First-principles data

Crystal, Space group, System, Functional, Remark, Result
GaAl₂PAs₂ (112̄0), P3m1, thickness t = 4.0 Å, r2SCAN, doubtful: it includes the strain energy of another functional's geometry, surface energy 0.68 J/m²
TaNbCN, Pmm2, -, PBE, -, unit-cell edge length a 2.872 Å; cell parameter along the b axis 3.011 Å; c lattice constant 5.193 Å
In₂GaP₃ (010), Imm2, thickness t = 6.1 Å, HSE06@PBE, -, computed bandgap 1.15 eV
D019 Ti₃In (0001), -, thickness t = 4.7 Å, PET-OMAD-S (machine-learned potential), -, surface energy 1.62 J/m²
SiSn, P3m1, "Sb substituting for Sn (site 1 of 3), 1 in 12", PBE, -, unit-cell edge length a 4.276 Å; c lattice constant 10.61 Å; avg. dopant–NN distance (4 neighbors) 2.668 Å; ΔV/V (per-atom volumes) 0.484 %
Ag, Fm-3m, -, r2SCAN, -, avg. Fermi velocity vF 14.86 10⁵ m/s
Hf₂TaC₃, P3̄m1, -, PBEsol, -, unit-cell edge length a 3.212 Å; c lattice constant 7.886 Å; mass density 13.53 g/cm³; ⟨dNN⟩ 2.260 Å; shortest nearest-neighbor distance 2.239 Å
GeSb₂Se₂Te₂, R3m, "2D sheet, number of layers: 1", rev-vdW-DF2, -, E_form -0.11 eV/atom